Calculated properties

r2SCAN predicts that Sb_{Rh} in RhAl (rhodium aluminide) (space group Pm-3m) has a partial charge on antimony from Bader analysis of -0.99 e, a Sb site moment, m(Sb) of 0 Bohr magnetons, a defect relaxation volume of 13.5 Å³, a nearest Sb–Al separation of 2.72 Å and a nearest Sb–Rh separation of 2.98 Å.